Hf$_{4}$CuZn$_{3}$ [P4/mmm, #123], (110)-oriented surface, d$_{slab}$ = 6.8 Å; BEEF-vdW (remark: doubtful: it includes the strain energy of another functional's geometry); surface energy 1.77 J/m2
chalcopyrite zinc tin nitride, (110)-oriented surface, d$_{slab}$ = 8.4 Å; HSE06; ionization potential 6.03 eV
PbZnTe$_{2}$ [R3m, #160]; N12; electron effective mass 0.19 m_e
perovskite NaCoF$_{3}$, (100)-oriented surface, d$_{slab}$ = 5.6 Å; HSE06 (remark: not the ground state); surface energy 0.49 J/m2
MnFe$_{2}$Co$_{8}$Ni [Cmm2, #35], (010)-oriented surface, d$_{slab}$ = 10.5 Å; PBEsol; mean distance to the nearest neighbour 2.416 Å; distance between the film's outermost nuclei 8.949 Å; shortest distance between two atoms 2.397 Å
CsLiCd$_{3}$O$_{4}$ [Cm, #8], (010)-oriented surface, d$_{slab}$ = 5.6 Å; MACE-MPA-0 (machine-learned potential); surface energy 0.64 J/m2
Ta2W3Mo2 [R-3m]; PBEsol; density of states within about 0.2 eV of the Fermi level 0.402 states/eV per atom; shear modulus (Hill average) 125.0 GPa; Young's modulus (Hill average) 326.4 GPa; elastic constant C11 443.1 GPa; elastic constant C12 192.0 GPa; elastic constant C13 208.4 GPa
MgCd2Hg2Se5 [I-4m2], (100) surface, 8.6 Å film; PBEsol; electron affinity 4.57 eV
ordered Mg$_{0.4}$Cd$_{0.6}$S$_{0.8}$Se$_{0.2}$ [Imm2, #44]; PBEsol; lowest optical phonon at the zone centre (negative if imaginary) 38.65 cm⁻¹
Nb$_{6}$Mo$_{5}$Al [C2/m, #12], neutral Mo vacancy (site 3 of 3), 24-atom simulation cell; optB88-vdW; density of states within about 0.4 eV of the Fermi level 0.742 states/eV per atom
cubic BaSnO3 [Pm-3m], Hf substituting for Sn, 1 in 8; PBEsol; substitution energy -5.93 eV
Ga2Al2PAs3 [Pmm2], neutral H interstitial, 32-atom cell; r2SCAN; largest shift of a host atom 0.539 Å
CuAgIn$_{2}$Sn$_{2}$Se$_{8}$ [Imm2, #44]; PET-OMAD-S (machine-learned potential); formation energy -0.35 eV/atom
RuCo2CuAl4 [P4/mmm], neutral Ru vacancy, 32-atom cell; r2SCAN; density of states within about 0.4 eV of the Fermi level 0.417 states/eV per atom
Zr$_{5}$Te$_{6}$ [P$\bar{3}$m1, #164]; HSE06; formation energy -1.06 eV/atom
TaMo$_{3}$C$_{2}$N$_{2}$ [P$\bar{6}$m2, #187], P on the C site, site fraction 1/8; HSE06; density of states within about 0.4 eV of the Fermi level 0.172 states/eV per atom
Rb$_{5}$AgAs$_{2}$ [R$\bar{3}$m, #166], Sn on the As site, site fraction 1/8; HSE06; substitution energy 1.35 eV
ordered Hf$_{0.25}$Zr$_{0.25}$Ti$_{0.5}$S$_{2}$ [C2/m, #12], freestanding sheet, 2-layer; MACE-MPA-0+D3(BJ) (machine-learned potential); cleavage energy 0.42 J/m2
SnHgSe$_{2}$ [R3m, #160], freestanding sheet, 2-layer; rVV10 (remark: doubtful); electron affinity 4.53 eV
Hf$_{4}$Ti$_{3}$N$_{7}$ [R3m, #160]; r2SCAN; formation energy -1.88 eV/atom
SbAsO$_{3}$ [P2$_{1}$/c, #14], freestanding sheet, 2-layer; HSE06+D3; mean distance to the nearest neighbour 1.821 Å; height between the outermost atoms 10.76 Å; mean spacing of the layers 6.670 Å
Ti2TaIr [P4/mmm], (110) surface, 6.5 Å film; PET-OMAD-S (machine-learned potential); surface energy 2.20 J/m2
GaAl2P2As [Cm], neutral P vacancy (next to 2 Al and 2 Ga), 36-atom cell; PBEsol (remark: doubtful); net spin moment of the cell 0.092 μB; largest spin moment on one atom 0.009 μB
PdCuZnAl [P4mm, #99], In on the Zn site, site fraction 1/8; r²SCAN+SOC (remark: doubtful); substitution energy 0.41 eV
AgC2N3 [Pnma], Bi substituting for Ag, 25% Bi; r2SCAN (remark: doubtful); lattice constant a 15.86 Å; lattice constant b 3.347 Å; lattice constant c 7.223 Å
Ta$_{10}$W [C2/m, #12], (100)-oriented surface, d$_{slab}$ = 17.5 Å; HSE12s (remark: doubtful: it includes the strain energy of another functional's geometry); surface energy 2.93 J/m2
α-germanium selenide [Pnma, #62]; HSE06; calculated widest gap near the Fermi level 1.372 eV; calculated gap between filled and empty levels 1.372 eV [experimental value: band gap = 1.08 eV (indirect)]
β1-Cu3Al [Fm-3m], Ir substituting for Al, 1 in 8; r2SCAN; density of states within about 0.4 eV of the Fermi level 0.275 states/eV per atom
rubidium tin trichloride [P2$_{1}$/m, #11], (100)-oriented surface, d$_{slab}$ = 11.0 Å; HSE06; ionization potential 6.54 eV
Ta3Mo [Pmma], neutral Ta vacancy (site 1 of 3), 32-atom cell, Mo-rich; HSE06 (remark: doubtful: it includes the strain energy of another functional's geometry); formation energy 5.03 eV
Nb2IrS6 [C2/m]; r²SCAN+D3(BJ); lattice constant a 12.17 Å; lattice constant b 3.407 Å; lattice constant c 9.613 Å; density 5.439 g/cm³; mean distance to the nearest neighbour 2.408 Å; β of the conventional cell 119.1 °
Ag2TeS2Se [Cmc21], (010) surface, 4.2 Å film; LDA (remark: doubtful: it includes the strain energy of another functional's geometry); surface energy 0.17 J/m2